Simulation summary

* K2SrTa2O7 (I4/mmm), F substituting for O (site 1 of 3), 1 in 14: DFT (LDA) (remark: doubtful) total spin moment m_s of the cell 0.065 μ_B, maximum site-projected spin moment 0.012 μ_B
* SrCaPb (Pnma), Ga substituting for Pb, 1 in 8: r2SCAN+rVV10 total spin moment m_s of the cell 0.964 μ_B, maximum site-projected spin moment 0.269 μ_B
* Au2Ba5O8 (#139), Co on the Au site (Co_Au), 1/4 substitution: DFT-r2SCAN total spin moment m_s of the cell 2 μ_B, maximum site-projected spin moment 1.686 μ_B
* Cu2GeTe3 (#8), Co on the Cu site (Co_Cu), 1/10 substitution: DFT-HSE06 total spin moment m_s of the cell 1.999 μ_B, maximum site-projected spin moment 2.006 μ_B
* Ti2FeLiO6 (#146), neutral Li-on-Ti antisite defect (Li_Ti) (6-fold site), 40-atom simulation cell: DFT-PBEsol (remark: not the ground state; doubtful: the moment doesn't fit the electron count, so bands are partly filled on this k-mesh) total spin moment m_s of the cell 14.77 μ_B, maximum site-projected spin moment 3.134 μ_B
* beta-PbO, Ir on the Pb site (Ir_Pb), 1/16 substitution: rVV10 total spin moment m_s of the cell 1 μ_B, maximum site-projected spin moment 0.509 μ_B
* ordered Cd0.75Zn0.25S (#6), neutral Cd vacancy (V_Cd) (site 2 of 6), 32-atom simulation cell: DFT-HSE06 (remark: doubtful) total spin moment m_s of the cell 2 μ_B
* RbCsTe (#129), neutral Rb vacancy (V_Rb), 24-atom simulation cell: RS-DDH total spin moment m_s of the cell 1 μ_B, maximum site-projected spin moment 0.197 μ_B
* V2HfSrO8 (#164), neutral vanadium self-interstitial, 36-atom simulation cell: DFT-r2SCAN total spin moment m_s of the cell 5 μ_B
* WMnAl2O8 (#65), neutral Mn-on-Al antisite defect (Mn_Al), 48-atom simulation cell: DFT-PBEsol total spin moment m_s of the cell 14.09 μ_B, maximum site-projected spin moment 2.412 μ_B
* GaMn8Zr3 (#156), neutral Mn vacancy (V_Mn) (next to 6 Mn), 36-atom simulation cell: HISS (remark: doubtful) total spin moment m_s of the cell 69.86 μ_B
* AgBC4N4 (#215), Te on the Ag site (Te_Ag), 1/4 substitution: vdW-DF-cx total spin moment m_s of the cell 1 μ_B, maximum site-projected spin moment 0.784 μ_B
* ordered Ba0.5Sr0.5SeO4 (#148), N on the O site (N_O) (4-fold site), 12.5% N doping: r2SCAN+D3(BJ)-ATM total spin moment m_s of the cell 1 μ_B, maximum site-projected spin moment 0.625 μ_B
* NaVO2F2 (P21), Pb substituting for Na, 1 in 4: DD-RSH-CAM total spin moment m_s of the cell 1 μ_B, maximum site-projected spin moment 0.497 μ_B
* Na5H4F (#166), neutral Na vacancy (V_Na) (site 3 of 3), 30-atom simulation cell: r2SCAN+D4 total spin moment m_s of the cell 1 μ_B, maximum site-projected spin moment 0.143 μ_B
* Cs2CuMnCl6 (I4/mmm), neutral Cl vacancy (next to 1 Mn), 30-atom cell: DFT-PBEsol total spin moment m_s of the cell 13 μ_B, maximum site-projected spin moment 4.176 μ_B
* ordered Mg0.375Zn0.625O (#160), neutral Zn vacancy (V_Zn) (site 2 of 5), 48-atom simulation cell: DFT-PBEsol (remark: doubtful: the moment doesn't fit the electron count, so bands are partly filled on this k-mesh) total spin moment m_s of the cell 1.891 μ_B, maximum site-projected spin moment 0.355 μ_B
* ordered Mg0.5Zn0.5O (#186), neutral Mg vacancy (V_Mg), 32-atom simulation cell: DFT (LDA) total spin moment m_s of the cell 1.967 μ_B, maximum site-projected spin moment 0.377 μ_B
* MgAl2Se4 (P-42m), neutral Mg vacancy, 28-atom cell: TASK total spin moment m_s of the cell 2 μ_B, maximum site-projected spin moment 0.228 μ_B
* Si2CN4 (#41), Ir on the Si site (Ir_Si), 12.5% Ir doping: r2SCAN+SOC total spin moment m_s of the cell 0.948 μ_B, maximum site-projected spin moment 0.479 μ_B, magnitude of the largest atomic orbital magnetic moment 0.094 μ_B
* BiTl2ScSe4 (#10), neutral Bi-on-Tl antisite defect (Bi_Tl) (site 1 of 2), 32-atom simulation cell: mTASK total spin moment m_s of the cell 0.000 μ_B, maximum site-projected spin moment 0.002 μ_B
* Bi2ScLaO6 (#146), Cd on the Bi site (Cd_Bi) (site 2 of 2), 1/6 substitution: SCAN+rVV10 total spin moment m_s of the cell 1 μ_B, maximum site-projected spin moment 0.172 μ_B
* CrZnPO5 (#2), Au on the Zn site (Au_Zn), 1/4 substitution: mBEEF total spin moment m_s of the cell 1 μ_B, maximum site-projected spin moment 2.846 μ_B
* ZnHgCd4Se6 (#156), Cu on the Cd site (Cu_Cd) (site 3 of 4), 1/16 substitution: DFT (LDA) (remark: doubtful) total spin moment m_s of the cell 0.470 μ_B, maximum site-projected spin moment 0.123 μ_B
* InAl3P4 (R3m), Ti substituting for In, 1 in 4: DFT (LDA) total spin moment m_s of the cell 1.001 μ_B, maximum site-projected spin moment 0.632 μ_B
* TlSe-type InGaTe2 (I4/mcm), V substituting for Ga, 1 in 8: DFT-r2SCAN total spin moment m_s of the cell 1.928 μ_B, maximum site-projected spin moment 2.055 μ_B
* h-BN, Co on the B site (Co_B), 1/24 substitution: r2SCAN+rVV10 (remark: doubtful) total spin moment m_s of the cell 4 μ_B, maximum site-projected spin moment 2.542 μ_B
* IrCuK2H6 (#164), neutral Ir vacancy (V_Ir), 60-atom simulation cell: DFT-r2SCAN total spin moment m_s of the cell 1 μ_B, maximum site-projected spin moment 0.187 μ_B
* CrSeI (#11), Sb on the Se site (Sb_Se), 1/8 substitution: r2SCAN+SOC total spin moment m_s of the cell 23.07 μ_B, maximum site-projected spin moment 3.228 μ_B, magnitude of the largest atomic orbital magnetic moment 0.015 μ_B
* TiGeO4 (Pmmm), Cl substituting for O (next to 1 Ge and 2 Ti), 1 in 24: DFT (LDA) total spin moment m_s of the cell 0.953 μ_B, maximum site-projected spin moment 0.524 μ_B
* ordered Ge0.875Si0.125 (#6), neutral Ge vacancy (V_Ge) (site 2 of 7), 32-atom simulation cell: revTPSS (remark: doubtful: the moment doesn't fit the electron count, so bands are partly filled on this k-mesh) total spin moment m_s of the cell 0.518 μ_B, maximum site-projected spin moment 0.118 μ_B
* ordered Cd0.8Zn0.2S (#82), N on the S site (N_S) (next to 4 Cd), 6.67% N doping: PBEsol+D3 (remark: doubtful) total spin moment m_s of the cell 0.061 μ_B, maximum site-projected spin moment 0.020 μ_B